When GaMn2Si (space group Pmn2_1, orthorhombic) (NM calculation) is calculated with DFT-PBEsol (remark: doubtful: it includes the strain energy of another functional's geometry), the total energy relative to the ferromagnetically initialized calculation is 167.2 meV per Mn atom.

When RuPI (space group P-6m2, hexagonal) is calculated with r²SCAN+rVV10, the computed E_g is 0.0 eV.

We ran PBE+D3(BJ) on W2SeTe3 (space group P3m1, trigonal) (-2.4% (0001) biaxial strain) (remark: without LO-TO splitting) and found that its ω_max(Γ) is 280 cm^-1.

We ran rev-vdW-DF2 on HfWSe2Te2 (space group P-6m2, hexagonal) and found that its E_f is -0.6 eV atom⁻¹.